First-principles data

Nb$_4$ZnSi in No. 124, neutral Zn-on-Si antisite defect (ZnSi), 24-atom supercell, referenced to the pure elements; r2SCAN; formation energy 1.87 eV
Hf$_4$FeIr$_3$ in No. 139, neutral Ir vacancy (VIr) (8-fold site), 32-atom supercell, referenced to the pure elements; PBEsol; formation energy 2.41 eV
Ga$_4$Al$_3$As$_7$ in No. 44, neutral Al-on-Ga antisite defect (AlGa) (site 1 of 4), 28-atom supercell, referenced to the pure elements; PBEsol; formation energy -0.25 eV
YSc$_3$Cu$_4$ in No. 123, neutral Y-on-Sc antisite defect (YSc) (site 1 of 3), 32-atom supercell, referenced to the pure elements; BEEF-vdW (remark: doubtful: it includes the strain energy of another functional's geometry); formation energy 0.32 eV
Tl$_2$SeI$_4$ in No. 139, neutral Tl vacancy (VTl), 28-atom supercell, referenced to the pure elements; r2SCAN+rVV10 (remark: doubtful: it includes the strain energy of another functional's geometry); formation energy 1.97 eV
RbCu$_2$Br$_3$ in No. 63, neutral Cu self-interstitial (Cu$_{i}$), 24-atom supercell, referenced to the pure elements; LDA (remark: doubtful: it includes the strain energy of another functional's geometry); formation energy 2.10 eV
cubic potassium copper fluoride, neutral Cu vacancy (VCu), 40-atom supercell, referenced to the pure elements; rMS-RPBEl (remark: doubtful: it includes the strain energy of another functional's geometry); formation energy 1.23 eV
barium metaniobate in No. 12, neutral Cu interstitial (Cu$_{i}$), 27-atom supercell, referenced to the pure elements; r2SCAN; formation energy 2.53 eV
LuSi$_2$NbO$_8$ in No. 82, neutral O vacancy (VO) (site 1 of 2), 60-atom supercell, referenced to the pure elements; r2SCAN; formation energy 5.88 eV
Ti$_4$Pt$_4$GeSi$_3$ in No. 160, neutral Ti vacancy (VTi) (site 1 of 4), 36-atom supercell, referenced to the pure elements; MACE-MPA-0 (machine-learned potential); formation energy 2.89 eV
KSO$_4$ in No. 2, neutral O vacancy (VO) (site 1 of 4), 24-atom supercell, referenced to the pure elements; HSE06 (remark: doubtful: it includes the strain energy of another functional's geometry); formation energy -0.70 eV
Al$_7$P$_3$As$_4$ in No. 160, neutral Al vacancy (VAl) (site 5 of 7), 42-atom supercell, referenced to the pure elements; SevenNet-0+D3(BJ) (machine-learned potential); formation energy 2.75 eV
Hf$_6$PdAs$_2$ in No. 157, neutral Hf self-interstitial (Hf$_{i}$), 27-atom supercell, referenced to the pure elements; r2SCAN+rVV10; formation energy 4.14 eV
Fe6BGe2 in P-62m, neutral Ge vacancy, 27-atom cell, from the pure elements; vdW-DF-cx (remark: doubtful: it includes the strain energy of another functional's geometry); formation energy 2.17 eV
Cd$_3$SeTe$_2$ in No. 3, neutral Se-on-Te antisite defect (SeTe) (site 1 of 3), 24-atom supercell, referenced to the pure elements; PBEsol (remark: doubtful: it relaxed to a cell whose proportions differ from the given one's by over 8%); formation energy -0.32 eV
UNiGa$_5$ in No. 123, neutral Ni-on-Ga antisite defect (NiGa) (12-fold site), 28-atom supercell, referenced to the pure elements; r2SCAN (remark: not the ground state; doubtful); formation energy 0.31 eV
TiAgCuAl$_9$ in No. 99, neutral Ag-on-Al antisite defect (AgAl) (next to 8 Al and 4 Ti), 24-atom supercell, referenced to the pure elements; PET-OMat-S (machine-learned potential); formation energy 0.41 eV
Zn$_3$In$_2$Ge$_3$N$_8$ in No. 35, neutral In vacancy (VIn) (site 2 of 2), 32-atom supercell, referenced to the pure elements; PBEsol; formation energy 3.74 eV
Li$_3$LaAt$_6$ in No. 5, neutral La-on-Li antisite defect (LaLi) (site 2 of 3), 30-atom supercell, referenced to the pure elements; optPBE-vdW (remark: doubtful: it includes the strain energy of another functional's geometry); formation energy 0.85 eV
Pd$_5$Ag$_2$Bi in No. 12, neutral Pd-on-Bi antisite defect (PdBi), 32-atom supercell, referenced to the pure elements; PET-OMAD-S (machine-learned potential); formation energy 1.30 eV
Zr$_3$TiIn$_3$Se$_8$ in No. 166, neutral Ne interstitial (Ne$_{i}$), 30-atom supercell, referenced to the pure elements; r2SCAN; formation energy 0.03 eV
Ti2TaRuAl4 in Pmm2, neutral Al vacancy (site 1 of 4), 32-atom cell, from the pure elements; PET-OMAD-S (machine-learned potential); formation energy 2.54 eV
InGa$_5$P$_6$ in No. 3, neutral Ga vacancy (VGa) (site 1 of 3), 24-atom supercell, referenced to the pure elements; SevenNet-l3i5 (machine-learned potential); formation energy 3.28 eV
CaMgAl in No. 12, neutral Al vacancy (VAl), 36-atom supercell, referenced to the pure elements; PET-OMAD-S (machine-learned potential); formation energy 1.05 eV
In3GaTeS3 in Pm, neutral In vacancy (next to 1 Ga, 1 S and 4 Te), 32-atom cell, from the pure elements; HSE06 (remark: doubtful: it includes the strain energy of another functional's geometry); formation energy 2.64 eV
ThIr2Ge2 in P4/nmm, neutral Th vacancy, 40-atom cell, from the pure elements; r2SCAN+SOC (remark: doubtful: it includes the strain energy of another functional's geometry); formation energy 4.81 eV
Sr$_2$InSbO$_6$ in No. 12, neutral O vacancy (VO) (4-fold site), 30-atom supercell, referenced to the pure elements; PBEsol; formation energy 3.61 eV
Ru$_2$NiAl$_2$ in No. 107, neutral Al-on-Ru antisite defect (AlRu) (next to 8 Al, 1 Ni and 5 Ru), 25-atom supercell, referenced to the pure elements; r2SCAN; formation energy 0.30 eV
Ta$_3$Nb$_5$P$_8$ in No. 38, neutral Ta vacancy (VTa) (site 1 of 2), 32-atom supercell, referenced to the pure elements; r2SCAN; formation energy 4.52 eV
WMoGeSi$_3$ in No. 123, neutral Si vacancy (VSi) (next to 4 Ge, 1 Mo, 1 Si and 4 W), 48-atom supercell, referenced to the pure elements; PBEsol; formation energy 2.11 eV
La$_4$GePTe$_2$ in No. 10, neutral Te-on-Ge antisite defect (TeGe), 32-atom supercell, referenced to the pure elements; LDA (remark: doubtful: it includes the strain energy of another functional's geometry); formation energy -1.67 eV
CsRbAuP in No. 38, neutral Au vacancy (VAu), 32-atom supercell, referenced to the pure elements; r2SCAN; formation energy 1.91 eV